First-principles data

At the rev-vdW-DF2 on r2SCAN+rVV10 geometries level, one He atom in amorphous phase of SiO2 (remark: not checked against measurements; a learned potential made the glass) shows an overall permeation barrier along the optimal minimum-energy path (MEP) through the glass, referenced to the isolated gas species (5-cell median) of 0.22 eV and an overall diffusion barrier along the optimal minimum-energy path (MEP) through the glass, referenced to the lowest-energy site (5-cell median) of 0.27 eV.